Computed values

## Pb₂FeCoO₆ [Fm-3m], P = 4 GPa
LDA results
magnetic moment per atom: 0.42 Bohr magnetons per atom

## Na₂CoSiO₄ (sodium cobalt silicate) [C2/m]
PBEsol results
magnetic moment per atom: 0.38 Bohr magnetons per atom